Calculated properties

DFT-r2SCAN predicts that Au3Bi3Te5Se [Cm] (on the lattice of In3Bi3Te5Se) has a computed smallest valence-to-conduction band gap at the same k-point of 0.878 eV.
r2SCAN+D3(BJ) predicts that Li$_2$HfF$_6$ [#162] has a computed smallest valence-to-conduction band gap at the same k-point of 8.423 eV.
CAM-B3LYP predicts that Cu$_6$PbWTe$_8$ [#216] has a computed smallest valence-to-conduction band gap at the same k-point of 2.115 eV.
HSE06+D3(BJ) predicts that C$_{24}$H$_{16}$S$_2$ [#4] (at 1 GPa) (remark: doubtful: the cell isn't fully relaxed) has a computed smallest valence-to-conduction band gap at the same k-point of 2.414 eV.
GW (G0W0 from r2SCAN) gives Ge$_2$SiN$_4$ [#122] (-2% axial strain in the [001] direction) a computed smallest valence-to-conduction band gap at the same k-point of 4.671 eV and a median photon energy of the optical transitions of 11.04 eV.
evGW0@PBEsol gives Na$_4$NiPtSe$_4$ [#8] a computed smallest valence-to-conduction band gap at the same k-point of 1.669 eV.
DD-RSH-CAM predicts that PN$_2$F$_5$ [#1] has a computed smallest valence-to-conduction band gap at the same k-point of 15.52 eV.
GW (G0W0 from r2SCAN) gives Na$_2$SnBrI$_3$ [#107] (at 6 GPa) a computed smallest valence-to-conduction band gap at the same k-point of 0.612 eV.
DFT-HSE06 gives Sc5YGaN7 [R3m] a computed smallest valence-to-conduction band gap at the same k-point of 2.131 eV.
sX-LDA gives SrMgYTaO6 [F-43m] (on the lattice of BaMgYTaO6) a computed smallest valence-to-conduction band gap at the same k-point of 4.364 eV.
DFT (LDA) predicts that Cd$_7$BeS$_6$Se$_2$ [#156] ((11$\bar{2}$0) plane strained biaxially by +2%) has a computed smallest valence-to-conduction band gap at the same k-point of 0.246 eV.
HSE06+D3 gives CCl2F2 [Fdd2] (at 4 GPa) a computed smallest valence-to-conduction band gap at the same k-point of 7.482 eV.
r2SCANh predicts that Cs$_4$CdZnGe$_2$ [#12] has a computed smallest valence-to-conduction band gap at the same k-point of 0.984 eV.
DFT (LDA) gives SrAg$_2$SeTe [#156] ((10$\bar{1}$0) plane strained biaxially by +3%) (remark: doubtful: the gap is so narrow that the bands may be crossed or inverted) a computed smallest valence-to-conduction band gap at the same k-point of 0.062 eV.
DD-RSH-CAM gives BaMgSeSO$_8$ [#146] (at 2.5 GPa) a computed smallest valence-to-conduction band gap at the same k-point of 9.327 eV.
HSE06+D3(BJ) gives C$_8$H$_7$BrO$_2$ [#2] (at 4 GPa) (remark: doubtful: the cell isn't fully relaxed) a computed smallest valence-to-conduction band gap at the same k-point of 3.101 eV and an orientationally averaged effective hole mass (harmonic average) of 1.972 m_0.